Relaxed structures from a DFT study of an In vacancy near the interface of Al2O3 on cation-terminated In0.5Ga0.5As(001)

They can include metastable forms and reference structures, such as a clean host or a free molecule. Learned potentials proposed many of the starting structures, and made any amorphous part.

A periodic cell (Al58As48Ga28H2In27O98, charge +2, net moment 1 μB), relaxed in HSE06:
261
Lattice="11.849 0 0 0 11.7451 0 0.4268 0.5867 31.418" pbc="T T T"
In 0.403 0.044 0.007
In 6.508 5.557 0.029
O 7.591 10.413 0.047
Ga 9.032 3.081 0.062
Ga 2.74 3.079 0.29
In 11.409 6.709 0.332
In 6.073 0.075 0.412
Ga 8.857 9.262 0.71
Ga 2.919 9.197 0.836
As 4.367 4.69 1.517
As 7.621 1.78 1.643
As 10.136 4.764 1.592
As 7.522 7.409 1.733
As 1.714 1.433 1.842
As 10.454 10.781 1.819
As 1.562 7.517 1.874
As 4.419 10.619 2.054
In 0.395 3.537 2.368
In 5.901 3.207 3.042
Ga 3.137 6.081 3.196
Ga 9.05 0.436 3.257
Ga 8.889 6.11 3.279
In 6.032 8.944 3.254
In 11.873 9.178 3.276
Ga 3.014 0.261 3.518
As 1.671 4.567 4.501
As 7.675 10.521 4.597
As 4.497 1.751 4.729
As 7.512 4.594 4.653
As 4.356 7.599 4.72
As 10.331 7.575 4.663
As 1.601 10.522 4.944
In 0.133 6.078 6.017
In 6.055 0.163 6.108
As 11.909 0.341 6.074
Ga 3.001 3.144 6.077
Ga 9.013 9.096 6.102
In 5.974 6.128 6.176
Ga 3.04 9.001 6.301
Ga 8.68 3.426 6.423
As 10.519 10.593 7.534
As 1.63 1.572 7.558
As 7.609 1.639 7.637
As 4.373 4.592 7.594
As 10.401 4.661 7.596
As 1.668 7.479 7.636
As 7.646 7.614 7.593
As 4.47 10.488 7.641
Ga 3.073 0.173 9.095
Ga 9.088 0.253 9.091
In 11.931 3.111 9.083
In 5.994 3.169 9.104
Ga 3.068 6.059 9.102
Ga 8.999 6.145 9.078
In 0.134 9.024 9.086
In 6.045 9.02 9.131
As 4.409 1.684 10.541
As 1.67 4.62 10.529
As 7.628 4.666 10.518
As 10.374 7.573 10.55
As 7.681 10.512 10.517
As 10.378 1.693 10.606
As 4.441 7.522 10.557
As 1.683 10.502 10.561
In 6.091 0.264 11.999
Ga 3.046 3.182 12
Ga 8.993 3.217 12.019
Ga 3.041 8.994 11.984
Ga 8.989 9.018 12.026
In 6.067 6.109 12.079
In 11.966 6.103 12.064
In 11.97 11.959 12.101
As 4.438 10.481 13.34
As 1.678 1.788 13.492
As 7.634 1.786 13.478
As 4.432 4.619 13.472
As 10.379 4.628 13.531
As 1.68 7.608 13.537
As 10.338 10.455 13.496
As 7.668 7.569 13.558
Ga 3.112 11.99 14.757
Ga 3.078 6.094 14.932
In 6.014 9.122 14.901
Ga 9.008 12.014 14.89
In 5.984 3.172 15.014
In 11.949 3.207 15.104
Ga 9.04 6.055 15.064
In 11.836 8.974 15.072
As 1.628 10.69 16.209
As 4.526 1.455 16.344
As 7.477 10.751 16.308
As 4.52 7.547 16.37
As 10.386 1.575 16.479
As 7.656 4.538 16.514
As 1.783 4.695 16.485
As 10.406 7.424 16.675
Ga 2.922 9.04 17.418
Ga 8.779 9.098 17.506
Ga 3.091 2.9 17.642
In 6.438 6.439 17.801
In 0.442 0.494 18.013
Ga 8.887 2.805 18.002
O 1.542 8 18.155
In 6.112 0.384 18.299
In 0.526 6.186 18.31
O 7.395 8.157 18.391
O 1.636 2.125 18.588
O 7.867 1.488 18.928
O 4.356 3.336 18.946
H 9.663 3.709 19
O 2.853 10.012 19.083
O 8.782 10.15 19.119
O 3.405 6.029 19.513
O 4.371 0.707 19.598
Al 1.385 8.982 19.595
O 5.768 10.265 19.667
O 0.759 4.63 19.76
Al 4.604 4.84 19.794
O 6.095 5.833 19.785
Al 7.253 9.294 19.762
O 11.541 9.347 19.847
O 11.672 11.775 19.925
Al 1.189 2.963 20.078
Al 10.222 10.639 20.13
Al 4.073 10.794 20.143
O 11.834 6.968 20.464
Al 4.413 2.253 20.581
Al 8.058 1.479 20.754
O 11.505 2.507 20.825
O 6.316 2.207 20.901
O 2.313 8.329 20.949
Al 3.144 6.822 20.996
O 9.614 0.489 21.114
O 2.64 2.948 21.093
Al 0.509 5.524 21.244
O 7.236 8.212 21.201
Al 11.049 8.345 21.34
O 4.802 4.029 21.377
Al 6.242 6.714 21.353
O 9.629 9.537 21.414
O 8.614 3.103 21.49
Al 11.461 0.844 21.614
O 3.227 10.638 21.791
Al 10.34 3.294 21.943
Al 6.756 3.694 21.899
O 7.395 11.944 21.935
O 2.17 5.673 21.99
O 4.6 6.946 21.984
O 4.348 1.208 22.172
O 11.014 4.917 22.228
O 6.99 5.445 22.345
O 1.28 0.938 22.38
Al 3.112 4.096 22.443
O 9.939 7.393 22.479
Al 8.538 8.554 22.502
O 0.385 9.053 22.519
Al 2.2 9.265 22.462
Al 6.03 1.111 22.601
Al 9.026 11.496 22.811
Al 2.906 12.128 22.81
O 10.908 11.444 23.016
O 11.042 2.341 23.263
O 6.582 2.711 23.353
Al 10.35 6.033 23.488
O 1.647 3.761 23.62
O 2.923 8.115 23.63
O 4.201 4.791 23.686
O 8.591 9.961 23.675
Al 1.062 2.076 23.781
Al 3.845 6.585 23.781
Al 11.852 10.229 23.802
O 7.642 7.686 23.857
O 8.888 1.159 23.973
Al 7.386 5.967 24.018
O 1.834 10.346 24.054
O 9.025 5.161 24.237
O 2.824 1.319 24.346
O 6.204 0.486 24.372
O 11.808 6.366 24.451
Al 7.381 1.786 24.591
Al 1.229 5.109 24.744
O 5.276 6.814 24.784
Al 10.35 1.699 24.918
Al 8.22 8.944 25.109
Al 2.444 9.001 25.085
O 12.122 1.479 25.238
Al 5.07 4.774 25.249
O 6.849 4.822 25.248
O 11.075 9.555 25.226
O 2.677 5.938 25.271
O 6.388 9.578 25.437
O 9.534 7.553 25.57
Al 8.579 4.137 25.715
Al 11.463 7.774 25.712
O 10.276 3.367 25.817
Al 6.073 11.267 25.839
Al 3.695 1.556 25.867
Al 5.435 8.178 25.907
O 4.609 3.136 25.975
O 7.859 2.519 26.073
O 1.304 8.326 26.213
O 3.775 8.816 26.207
O 9.785 0.501 26.308
O 1.058 4.347 26.348
O 4.587 11.902 26.537
O 8.662 9.683 26.706
Al 10.347 10.501 26.679
Al 0.748 1.092 26.85
Al 2.648 5.16 27.024
O 4.563 5.446 26.954
O 12.14 11.205 27.04
O 2.397 1.572 27.116
Al 11.454 3.694 27.133
Al 9.458 6.622 27.055
O 11.216 6.552 27.069
O 6.619 7.539 27.134
O 6.932 12.06 27.215
O 8.771 5.03 27.26
Al 8.465 1.252 27.372
Al 2.663 8.157 27.594
Al 4.857 3.754 27.732
O 11.558 2.093 27.907
O 2.001 6.513 28.02
Al 7.793 8.779 28.066
O 3.11 3.891 28.249
Al 5.642 6.384 28.154
O 10.93 9.41 28.158
Al 5.387 12.262 28.318
O 4.26 7.705 28.406
O 4.892 2.198 28.474
O 8.862 2.66 28.543
O 6.304 4.648 28.468
Al 12.191 6.23 28.467
O 8.97 7.409 28.49
Al 0.411 10.437 28.582
Al 3.068 2.031 28.741
Al 8.033 4.208 28.7
O 2.014 9.575 28.671
O 6.372 9.756 28.722
O 11.838 4.519 28.767
O 9.116 12.029 28.856
O 3.71 11.966 29.113
Al 10.456 1.41 29.194
Al 10.125 8.461 29.442
Al 5.301 8.609 29.497
O 8.65 9.476 29.522
Al 7.832 11.011 29.645
O 11.547 7.204 29.723
Al 3.071 10.52 29.737
O 11.711 11.773 29.676
O 6.184 7.092 29.805
O 6.436 12.152 29.803
O 1.736 2.148 29.949
Al 0.609 3.499 30.1
O 8.294 4.716 30.431
O 10.852 2.653 30.587
O 4.233 9.449 30.59
H 4.204 3.157 30.672
O 10.513 8.838 31.195
O 2.151 10.782 31.214
O 1.439 4.417 31.408

A periodic cell (Al58As48Ga28H2In27O98, net moment 1 μB), relaxed in HSE06:
261
Lattice="11.849 0 0 0 11.7451 0 0.4268 0.5867 31.418" pbc="T T T"
In 6.522 5.692 0.034
In 0.532 0.144 0.1
Ga 9.097 3.174 0.068
O 7.87 10.629 0.176
Ga 2.695 3.345 0.266
In 11.41 6.748 0.353
In 6.109 0.083 0.493
Ga 2.909 9.204 0.891
Ga 8.963 9.317 0.905
As 4.376 4.833 1.529
As 7.642 1.861 1.632
As 10.28 4.753 1.66
As 7.533 7.498 1.788
As 1.721 1.701 1.868
As 10.564 10.849 1.918
As 1.468 7.681 2.047
As 4.404 10.659 2.08
In 5.978 3.371 3.032
In 0.065 3.245 3.127
Ga 8.969 0.393 3.219
Ga 3.067 6.158 3.215
Ga 8.945 6.137 3.264
In 6.001 8.99 3.329
Ga 3.055 0.449 3.494
In 11.89 9.433 3.638
As 1.721 4.622 4.636
As 7.673 10.519 4.639
As 4.621 1.859 4.679
As 10.228 1.907 4.672
As 7.548 4.689 4.687
As 10.331 7.629 4.748
As 4.294 7.665 4.762
As 1.706 11.033 5.268
In 6.099 0.243 6.122
Ga 3.062 3.097 6.099
In 0.157 6.14 6.106
Ga 8.884 3.236 6.223
In 5.929 6.138 6.178
Ga 9.019 9.123 6.252
Ga 3.053 9.173 6.331
As 1.654 1.272 7.162
As 10.487 10.753 7.353
As 4.356 4.601 7.611
As 10.379 4.653 7.57
As 7.614 7.555 7.608
As 7.612 1.701 7.672
As 1.656 7.621 7.661
As 4.59 10.496 7.68
In 11.859 2.941 8.89
Ga 3.061 0.173 8.971
In 11.8 9.163 8.963
Ga 9.033 11.857 8.995
In 5.988 3.172 9.089
Ga 3.007 6.077 9.059
Ga 9.003 6.104 9.072
In 6.066 8.955 9.167
As 1.615 4.51 10.393
As 10.333 1.599 10.529
As 4.369 1.676 10.49
As 7.62 4.646 10.527
As 10.362 7.579 10.515
As 1.655 10.492 10.472
As 4.402 7.486 10.559
As 7.642 10.481 10.561
Ga 3.007 3.156 11.933
Ga 2.985 8.989 11.922
In 6.025 0.241 11.961
Ga 8.999 3.17 11.962
In 11.935 6.04 11.954
Ga 8.976 8.986 12.013
In 11.968 11.934 12.03
In 6.048 6.085 12.063
As 4.383 10.457 13.323
As 7.615 1.75 13.436
As 4.398 4.585 13.439
As 1.65 1.769 13.461
As 10.361 4.6 13.494
As 1.645 7.551 13.471
As 10.335 10.438 13.471
As 7.647 7.544 13.558
Ga 3.075 11.972 14.735
Ga 3.051 6.069 14.891
In 5.983 9.107 14.867
Ga 8.989 11.986 14.852
In 5.966 3.141 14.967
Ga 9.019 6.023 15.034
In 11.821 8.931 15.018
In 11.93 3.188 15.064
As 1.598 10.659 16.194
As 4.502 1.437 16.328
As 4.494 7.526 16.346
As 7.456 10.728 16.288
As 10.359 1.562 16.455
As 7.626 4.509 16.494
As 1.763 4.673 16.466
As 10.39 7.398 16.652
Ga 2.904 9.022 17.402
Ga 8.762 9.074 17.479
Ga 3.075 2.886 17.631
In 6.412 6.418 17.779
In 0.414 0.485 17.984
Ga 8.861 2.788 17.98
O 1.533 7.978 18.158
In 6.094 0.368 18.273
In 0.506 6.167 18.285
O 7.379 8.133 18.375
O 1.619 2.108 18.585
O 7.843 1.474 18.925
O 4.335 3.323 18.947
H 9.636 3.68 18.992
O 2.848 9.992 19.079
O 8.772 10.127 19.1
O 3.383 6.014 19.518
O 4.366 0.692 19.605
Al 1.381 8.966 19.59
Al 7.242 9.273 19.742
O 5.757 10.244 19.662
O 0.733 4.616 19.757
Al 4.586 4.827 19.793
O 6.077 5.82 19.778
O 11.544 9.344 19.853
O 11.652 11.771 19.909
Al 1.174 2.95 20.073
Al 10.209 10.625 20.115
Al 4.065 10.778 20.139
O 11.816 6.958 20.464
Al 4.404 2.241 20.583
Al 8.037 1.475 20.749
O 11.496 2.495 20.839
O 6.303 2.213 20.902
Al 3.122 6.806 21
O 2.297 8.317 20.954
O 9.596 0.479 21.105
O 2.623 2.932 21.093
Al 0.483 5.512 21.239
O 7.223 8.197 21.186
Al 6.223 6.703 21.346
Al 11.042 8.337 21.339
O 4.776 4.022 21.381
O 9.618 9.519 21.393
O 8.604 3.093 21.497
Al 11.457 0.823 21.599
O 3.214 10.628 21.791
Al 6.745 3.689 21.909
O 7.38 11.946 21.939
Al 10.328 3.281 21.957
O 2.144 5.657 21.989
O 4.581 6.928 21.98
O 4.34 1.197 22.181
O 10.991 4.911 22.234
O 1.271 0.929 22.388
Al 3.096 4.085 22.442
O 6.964 5.44 22.351
O 9.931 7.389 22.477
Al 8.527 8.548 22.489
O 0.37 9.041 22.532
Al 2.185 9.255 22.466
Al 6.019 1.1 22.626
Al 9.019 11.502 22.806
Al 2.898 12.114 22.822
O 10.904 11.434 22.994
O 11.034 2.352 23.288
O 6.567 2.702 23.359
Al 10.318 6.029 23.495
O 1.638 3.751 23.62
O 2.914 8.107 23.629
O 4.184 4.769 23.699
O 8.59 9.963 23.654
Al 1.05 2.069 23.789
Al 3.835 6.571 23.801
O 7.633 7.695 23.837
Al 11.837 10.226 23.81
O 8.892 1.156 23.97
Al 7.318 5.991 24.036
O 1.821 10.334 24.058
O 8.983 5.186 24.249
O 6.216 0.478 24.396
O 2.825 1.288 24.365
O 11.775 6.361 24.465
Al 7.386 1.785 24.595
Al 1.214 5.113 24.738
O 5.295 6.827 24.745
Al 10.336 1.718 24.941
Al 2.428 8.983 25.089
Al 8.206 8.958 25.095
O 12.115 1.472 25.248
O 11.054 9.582 25.246
Al 5.056 4.698 25.256
O 6.82 4.812 25.251
O 2.656 5.953 25.256
O 6.385 9.573 25.404
O 9.501 7.59 25.568
Al 8.558 4.173 25.739
Al 11.426 7.786 25.718
O 10.265 3.396 25.831
Al 3.723 1.493 25.889
Al 5.422 8.184 25.892
Al 6.121 11.256 25.884
O 7.874 2.541 26.049
O 4.635 3.07 25.981
O 1.271 8.334 26.214
O 3.751 8.776 26.214
O 9.779 0.538 26.324
O 1.059 4.33 26.328
O 4.619 11.851 26.559
O 8.619 9.732 26.689
Al 10.315 10.537 26.703
Al 0.771 1.081 26.85
O 4.54 5.399 26.92
Al 2.633 5.137 27.033
O 2.425 1.513 27.133
Al 11.453 3.703 27.126
O 11.155 6.619 27.098
Al 9.39 6.702 27.082
O 6.58 7.514 27.101
O 12.125 11.21 27.079
O 6.986 12.082 27.245
O 8.715 5.104 27.268
Al 8.484 1.339 27.408
Al 2.624 8.125 27.598
Al 4.862 3.703 27.749
O 11.591 2.101 27.898
O 1.935 6.489 27.996
Al 7.641 8.896 28.04
Al 5.599 6.38 28.142
O 3.115 3.842 28.226
O 10.842 9.5 28.228
O 4.177 7.602 28.426
Al 5.444 12.146 28.375
O 4.931 2.131 28.486
O 8.712 2.738 28.536
O 6.249 4.673 28.501
Al 12.129 6.261 28.496
O 8.876 7.523 28.49
O 6.06 9.75 28.457
Al 0.402 10.437 28.623
Al 7.986 4.289 28.734
O 11.781 4.541 28.716
O 1.993 9.556 28.693
Al 3.105 1.982 28.765
O 9.27 12.144 28.895
O 3.74 11.929 29.161
Al 10.67 1.39 29.273
Al 5.204 8.604 29.445
Al 9.999 8.537 29.476
O 8.454 9.579 29.511
O 11.48 7.256 29.737
O 6.192 7.159 29.764
Al 3.053 10.5 29.776
Al 8.098 11.227 29.827
O 11.817 11.776 29.755
O 1.745 2.153 29.934
O 6.525 12.061 29.873
Al 0.673 3.568 30.039
O 8.317 4.814 30.451
O 10.915 2.709 30.568
O 4.187 9.398 30.62
H 4.171 3.261 30.733
O 1.526 4.659 31.097
O 10.426 8.87 31.206
O 2.162 10.804 31.256
